Simulation summary

| Compound | Case | measured | Theory | a [angstrom] | Theoretical density [g cm⁻³] | Average nearest-neighbor distance [angstrom] | Minimum first-shell coordination distance d_min of Pd [angstrom] | Longest Pd bond length in the first coordination shell [angstrom] | Mean transverse normal strain [%] |
|---|---|---|---|---|---|---|---|---|---|
| Cu3Au-type PdCu3 | -3% axial strain in the [111] direction | unstrained PdCu3 (L1_2, Pm-3m): a = 3.65 Å | r2SCAN | 3.665 | 10.03 | 2.557 | 2.557 | 2.625 | 0.973 |